Calculated properties

Ru(0001) (clean surface), reaction Hf(OtBu)4 → Hf(OtBu)3* + OtBu* (Hf(OtBu)4 = tetrakis(tert-butoxo)hafnium) at a full inhibitor layer of acetylacetone (enol) (bound by Hacac → C5H7O2* + ½ H2; 2.5 per nm²), less one molecule per cell,, A = 1.57 nm² per cell / rev-vdW-DF2//r2SCAN+rVV10 (remark: not checked against measurements) / reaction energy (from the separated reactants to the adsorbed products): -0.22 eV
surface reaction Mo(cyclo[C(CHCH3)CHCHCHCH])_ads → Mo_ads + cyclo[C(CHCH3)CHCHCHCH]_ads on Mo(110) / RPBE//rev-vdW-DF2 (remark: this method puts whole depositions too far uphill) / reaction energy (each species adsorbed separately): -0.20 eV